Calculated properties

Compound	Symmetry	Method	Result	measured
CsAgThS3	Cmcm	r2SCAN+rVV10 shifted to the HSE06 gap	refractive index n (λ → ∞) 2.29; high-frequency dielectric constant ε_∞ 5.24; refractive index at 589 nm 2.41; birefringence in the long-wavelength limit 0.168; double refraction for 589 nm light 0.209; Abbe number 14	-
UO2(OH)2	Pbca	r2SCAN+rVV10 shifted to the HSE06 gap	refractive index n (λ → ∞) 1.81; high-frequency dielectric constant ε_∞ 3.29; refractive index at 589 nm 1.84; birefringence in the long-wavelength limit 0.181; double refraction for 589 nm light 0.177; Abbe number 38	refractive index 1.735 (β, at 589 nm, least principal value)
triclinic C28H22N4	No. 2	r2SCAN+rVV10 shifted to the HSE06 gap	refractive index n (λ → ∞) 1.96; high-frequency dielectric constant ε_∞ 3.85; refractive index at 589 nm 2.11; birefringence in the long-wavelength limit 0.577; double refraction for 589 nm light 0.801; photon energy hν at the 1 per micron onset of direct absorption 2.61 eV	-
monoclinic SrAg2Te2	No. 15	r2SCAN+rVV10 shifted to the HSE06 gap	refractive index n (λ → ∞) 2.74; high-frequency dielectric constant ε_∞ 7.50; refractive index at 589 nm 3.17; birefringence in the long-wavelength limit 0.312; double refraction for 589 nm light 0.573; photon energy hν at the 1 per micron onset of direct absorption 2.14 eV	-
tetragonal CmOBr	No. 129	r2SCAN+rVV10 shifted to the HSE06 gap	refractive index n (λ → ∞) 2.10; high-frequency dielectric constant ε_∞ 4.39; refractive index at 589 nm 2.14; birefringence in the long-wavelength limit 0.069; double refraction for 589 nm light 0.074; Abbe number 37	-
orthorhombic CsCuHgSe2	No. 67	r2SCAN+rVV10 shifted to the HSE06 gap	refractive index n (λ → ∞) 2.44; high-frequency dielectric constant ε_∞ 5.97; refractive index at 589 nm 2.69; birefringence in the long-wavelength limit 0.087; double refraction for 589 nm light 0.132; photon energy hν at the 1 per micron onset of direct absorption 2.70 eV	-
KPb2IO6	P21/c	r2SCAN shifted to the HSE06 gap	refractive index n (λ → ∞) 2.03; high-frequency dielectric constant ε_∞ 4.11; refractive index at 589 nm 2.08; birefringence in the long-wavelength limit 0.043; double refraction for 589 nm light 0.045; Abbe number 25	-
LaZrF7	P21	r2SCAN shifted to the HSE06 gap	refractive index n (λ → ∞) 1.47; high-frequency dielectric constant ε_∞ 2.16; refractive index at 589 nm 1.48; birefringence in the long-wavelength limit 0.012; double refraction for 589 nm light 0.013; Abbe number 78	-
monoclinic NaZnInF4	No. 11	r2SCAN shifted to the HSE06 gap	refractive index n (λ → ∞) 1.68; high-frequency dielectric constant ε_∞ 2.83; refractive index at 589 nm 1.72; birefringence in the long-wavelength limit 0.047; double refraction for 589 nm light 0.048; Abbe number 22	-
tetragonal K4Al2Nb11O20F	No. 139	r2SCAN shifted to the HSE06 gap	refractive index n (λ → ∞) 2.99; high-frequency dielectric constant ε_∞ 8.96; refractive index at 589 nm 2.82; birefringence in the long-wavelength limit 0.036; double refraction for 589 nm light 1.525; photon energy hν at the 1 per micron onset of direct absorption 1.20 eV	-
trigonal CsW3Br3Cl4	No. 163	r2SCAN+U+rVV10 shifted to the HSE06 gap	refractive index n (λ → ∞) 2.18; high-frequency dielectric constant ε_∞ 4.76; refractive index at 589 nm 2.29; birefringence in the long-wavelength limit 0.023; double refraction for 589 nm light 0.028; Abbe number 15	-
trigonal CsAlW2O8	No. 164	r2SCAN shifted to the HSE06 gap	refractive index n (λ → ∞) 1.74; high-frequency dielectric constant ε_∞ 3.02; refractive index at 589 nm 1.76; birefringence in the long-wavelength limit 0.036; double refraction for 589 nm light 0.038; Abbe number 41	-
monoclinic AgCrP2O7	No. 14	r2SCAN+U shifted to the HSE06 gap	refractive index n (λ → ∞) 1.77; high-frequency dielectric constant ε_∞ 3.13; refractive index at 589 nm 1.79; birefringence in the long-wavelength limit 0.023; double refraction for 589 nm light 0.023; Abbe number 48	-
RaBe2As2	I4/mmm	r2SCAN shifted to the HSE06 gap	refractive index n (λ → ∞) 3.11; high-frequency dielectric constant ε_∞ 9.66; refractive index at 589 nm 3.32; birefringence in the long-wavelength limit 0.133; double refraction for 589 nm light 0.228; photon energy hν at the 1 per micron onset of direct absorption 1.04 eV	-
Rb3ZnH5	I4/mcm	r2SCAN shifted to the HSE06 gap	refractive index n (λ → ∞) 1.68; high-frequency dielectric constant ε_∞ 2.84; refractive index at 589 nm 1.73; birefringence in the long-wavelength limit 0.014; double refraction for 589 nm light 0.016; Abbe number 24	-
monoclinic U(C2O4)2·2H2O	No. 15	r2SCAN+rVV10 shifted to the HSE06 gap	refractive index n (λ → ∞) 1.68; high-frequency dielectric constant ε_∞ 2.83; refractive index at 589 nm 1.71; birefringence in the long-wavelength limit 0.174; double refraction for 589 nm light 0.191; Abbe number 33	-
tetragonal CeMn(AsO4)2	No. 119	r2SCAN+U shifted to the HSE06 gap	refractive index n (λ → ∞) 1.99; high-frequency dielectric constant ε_∞ 3.96; refractive index at 589 nm 2.09; birefringence in the long-wavelength limit 0.104; double refraction for 589 nm light 0.117; Abbe number 8.8	-
GaCrTiO6	P42nm	r2SCAN+U shifted to the HSE06 gap	refractive index n (λ → ∞) 3.00; high-frequency dielectric constant ε_∞ 8.98; refractive index at 589 nm 3.31; birefringence in the long-wavelength limit 0.088; double refraction for 589 nm light 0.530; photon energy hν at the 1 per micron onset of direct absorption 1.38 eV	-
K2TlPaSe4	P2/m	r2SCAN+rVV10 shifted to the HSE06 gap	refractive index n (λ → ∞) 2.42; high-frequency dielectric constant ε_∞ 5.83; refractive index at 589 nm 2.69; birefringence in the long-wavelength limit 0.357; double refraction for 589 nm light 0.570; photon energy hν at the 1 per micron onset of direct absorption 2.30 eV	-
rhombohedral Ba2AmSbO6	No. 148	r2SCAN shifted to the HSE06 gap	refractive index n (λ → ∞) 1.96; high-frequency dielectric constant ε_∞ 3.84; refractive index at 589 nm 2.02; birefringence in the long-wavelength limit 0.011; double refraction for 589 nm light 0.028; Abbe number 15	-
monoclinic Rb2NiIO6	No. 12	r2SCAN shifted to the HSE06 gap	refractive index n (λ → ∞) 1.83; high-frequency dielectric constant ε_∞ 3.34; refractive index at 589 nm 1.89; birefringence in the long-wavelength limit 0.304; double refraction for 589 nm light 0.365; Abbe number 17	-
triclinic Ac2CuOsO8	No. 2	r2SCAN shifted to the HSE06 gap	refractive index n (λ → ∞) 3.50; high-frequency dielectric constant ε_∞ 12.3; refractive index at 589 nm 2.77; birefringence in the long-wavelength limit 1.877; double refraction for 589 nm light 1.022; photon energy hν at the 1 per micron onset of direct absorption 1.01 eV	-
cubic Sr3CaO4	No. 221	r2SCAN shifted to the HSE06 gap	refractive index n (λ → ∞) 1.82; high-frequency dielectric constant ε_∞ 3.33; refractive index at 589 nm 1.86; Abbe number 37; photon energy hν at the 1 per micron onset of direct absorption 4.95 eV; calculated onset–gap separation (E_onset − E_gap) 0.08 eV	-
orthorhombic Cu2SO4	No. 70	r2SCAN+rVV10 shifted to the HSE06 gap	refractive index n (λ → ∞) 1.89; high-frequency dielectric constant ε_∞ 3.57; refractive index at 589 nm 1.94; birefringence in the long-wavelength limit 0.119; double refraction for 589 nm light 0.152; Abbe number 22	-